MgPb3S3Se (Amm2, no. 38)
functional: TM
theoretical band gap: 0.44 eV

Ca2Pd3Al4Ge (P-4m2, no. 115)
functional: r2SCAN meta-GGA
density of states within about 0.4 eV of the Fermi level: 0.431 states/eV per atom

HgTl2PbBr4 (C2/m)
functional: GGA-PBEsol
bulk modulus: 19 GPa

W2Mo8AlNi (P-1)
functional: r2SCAN meta-GGA
density of states within about 0.4 eV of the Fermi level: 0.790 states/eV per atom
shear modulus (Hill average): 103.3 GPa
Young's modulus (Hill average): 272.5 GPa
energy of mixing from WMo4Al and WMo4Ni in the C2/m structure: 7.099 meV/atom
Poisson's ratio (Hill average): 0.319
longitudinal speed of sound in a polycrystal: 5.924 km/s

Pd3Se2 (R32, no. 155), (0001) face, t_film = 10.4 Å
functional: optB88-vdW
density of states within about 0.2 eV of the Fermi level: 0.727 states/eV per atom

ordered PtS0.75Se1.25, nitrogen substitutional on selenium (site 4 of 5) in a sheet, 20% N doping
functional: DFT-LDA
remark: doubtful
work function: 5.29 eV

RhIn2 (I4/mcm, no. 140), (101) face, t_film = 8.6 Å
functional: HSE06 hybrid DFT
remark: doubtful: it includes the strain energy of another functional's geometry
surface energy: 0.91 J/m²

RuCo2Ni2Al5 (Amm2, no. 38)
functional: GGA-PBEsol
energy of formation: -0.64 eV per atom

AgInSTe (Cc, no. 9), (010) face, t_film = 13.0 Å
functional: r2SCAN meta-GGA
surface energy: 0.35 J/m²

Zr3Nb2CN4 (Cm), W substituting for Nb (next to 3 C and 3 N), 1 in 6
functional: MS-B86bl
remark: doubtful: it includes the strain energy of another functional's geometry
substitution energy: 1.91 eV

Y2BiO2 (I4/mmm, no. 139), tantalum substitutional on bismuth, 1/5 substitution
functional: rVV10
density of states within about 0.4 eV of the Fermi level: 0.377 states/eV per atom

K3In2Br5 (I4/mmm, no. 139)
functional: PET-OMat-S (machine-learned potential)
shear modulus (Hill average): 6.99 GPa
Young's modulus (Hill average): 18.15 GPa
elastic constant C11: 23.90 GPa
elastic constant C12: 15.04 GPa
elastic constant C13: 6.01 GPa
elastic constant C33: 33.28 GPa

Pb5SnS6 (C2/m, no. 12), (010) face, t_film = 18.7 Å
functional: GGA-PBEsol
theoretical band gap: 0.00 eV

Sc5AuAl4 (P4/mmm), (110) surface, 4.8 Å film
functional: HSEsol
remark: doubtful: it includes the strain energy of another functional's geometry
surface energy: 1.43 J/m²

PdIn (Pm-3m, no. 221), yttrium substitutional on indium, 1/16 substitution
functional: r²SCAN+SOC
density of states within about 0.4 eV of the Fermi level: 0.331 states/eV per atom

V5Mo4 (I4/mmm, no. 139), (110) face, t_film = 6.4 Å
functional: r2SCAN meta-GGA
surface energy: 2.96 J/m²